According to one-shot HSE06 on r²SCAN+rVV10 orbitals and geometries, an unsupported (101) nanosheet comprising 6 cationic layers of t-HfO2 (P42/nmc) (indexed on a 3.6 × 3.6 × 5.2 Å cell, bare, doped with 1 Ca for Hf and 1 O vacancy per 45 Å² cell, dopants in the outermost cation layer) (remark: the same calculation in r2SCAN+rVV10 missed its lab check; includes the doped film's leaving its phase; the doped film is only metastable with the dopants in the middle) has a segregation energy from the film's middle (negative if favorable) of -2.513 eV per Ca.